dried amorphous SiO2, with strained, exposed Si and 1.4 free OH per nm², Cl atom (bonded to Mo, and to Si of the surface) of intact adsorbed MoOCl4, coverage 0.69 per nm² | r²SCAN ΔSCF on r²SCAN+rVV10 geometries (remark: its lab check passed, but had no case like this; one small patch, and a learned potential made the glass; the surface is metastable, as it has a lower form; at best metastable, as a reacted form is lower) | Cl 2p3/2 core-electron binding energy (CEBE) from the adsorbate-free substrate's vacuum level on a scale anchored to one measured line: 206.26 eV
clean (0001) surface of ruthenium, Cl atom (in AlCl2; bonded to Al, and to Ru of the surface) of reacted AlCl3 (split into AlCl2 (on Ru) and Cl (on Ru)), 0.99 nm⁻² coverage | r²SCAN ΔSCF on r²SCAN+rVV10 geometries (remark: its lab check passed, but had no case like this; other products may be lower) | Cl 2p3/2 BE (vs. EF, one-point calibration to experiment): 198.53 eV
hydroxylated monoclinic HfO2(-111), with 2.3 terminal OH and 2.3 bridging OH per nm², Cl atom (bonded to Hf of the surface) of reacted SOCl2 (split into ClOS (on Hf and O) and Cl (on Hf)), coverage 0.76 per nm² | r²SCAN ΔSCF on r²SCAN+rVV10 geometries (remark: its lab check passed, but had no case like this; other products may be lower) | Cl 2p3/2 core-electron binding energy (CEBE) from the adsorbate-free substrate's vacuum level on a scale anchored to one measured line: 203.20 eV